Within r2SCAN+rVV10, BiBrF2 in Pmmn is found to have an E_f of -1.99 eV atom⁻¹.
PI₃ in P6₃cm (start: r²SCAN) was studied in G0W0@r2SCAN, where its smallest direct quasiparticle gap from G0W0 on top of r2SCAN equals 3.38 eV and its minimum direct gap minus fundamental gap from G0W0 on top of r2SCAN equals 0.10 eV.
Within r²SCAN, CaPbSn in Cmcm is found to have an E_f of -0.45 eV atom⁻¹.
ordered LiIn₀.₅Ga₀.₅ in F4̄3m was studied in r²SCAN, where its width of the photon-energy range with indefinite permittivity equals 0.00 eV, its chroma C* equals 4, its L* value equals 81, its CIELAB a* equals -1, its b* component in CIE L*a*b* color space equals -4 and its smallest principal plasma frequency ħω_p equals 2.73 eV.